Compound & Space group & Functional & Fully spin-polarised energy range at the top of the valence band [eV] & Opposite-spin CBM relative to the overall CBM [eV] \\
\hline
UBr2F2 & C2/m & r2SCAN+rVV10 & 1.22 & 0.88 \\
SrPtPuO6 & P-31c & r²SCAN & 0.27 & 0.62 \\
Ac3CmZr4O14 & R-3m & r²SCAN & 0.71 & 0.10 \\
KV(CO3)(PO4) & P2_1 & r2SCAN+U & 0.74 & 0.82 \\
CrTi3Sn2(PO4)6 & R3 & r2SCAN+U & 2.54 & 0.26 \\
C17H11MnN5S2 & C2/c & r2SCAN+rVV10 & 1.14 & 0.28 \\
NiReF6 & R-3 & r2SCAN+U & 2.69 & 0.36 \\
CeMg2H7 & P4_12_12 & r²SCAN & 2.00 & 0.33 \\
K2TiF5 & Pnma & r2SCAN+U & 4.42 & 0.65 \\
KCaMoF6 & P-31c & r2SCAN+U & 3.16 & 0.21 \\
Sr2YCu2CoO7 & Fmmm & r2SCAN+U & 0.06 & 0.01 \\
C14H14CuN4O6 & P-1 & r2SCAN+rVV10 & 0.41 & 0.08 \\